Calculated properties

RPA@r2SCAN gives Cr4IrRh3 (I4/mmm) (remark: doubtful: the cell and its end members may not have kept one structure) a mixing enthalpy with respect to P4/mmm CrRh and P4/mmm CrIr of -3.687 meV atom⁻¹.